First-principles data

Compound & Case & Method & Remark & Gibbs energy of the reactant complex relative to the separated reactants (25 °C) [kJ/mol] & Gibbs energy of the first intermediate relative to the separated reactants (adduct, 25 °C) [kJ/mol] & Gibbs energy of the second transition state relative to the separated reactants (Ge-Si breaks, 25 °C) [kJ/mol] & Gibbs energy of the second intermediate relative to the separated reactants (with the bond broken and a new group on the center, 25 °C) [kJ/mol] & Gibbs energy of the third transition state relative to the separated reactants (H transfer, 25 °C) [kJ/mol] & Gibbs energy of the product complex relative to the separated reactants (25 °C) [kJ/mol] \\
\hline
the aqueous cleavage of the Ge-Si bond of Ge(SiH3)(OH)2-SiH3 (a cluster model of SiGe) by water (helped by ethylenediamine) & 3 further explicit waters, etchant at 1 mol/L, associative path & r²SCAN-D4/SMD//B3LYP-D4 & this method missed its lab check & 4.7 & 31.7 & 90.9 & 79.4 & 73.3 & -13.8 \\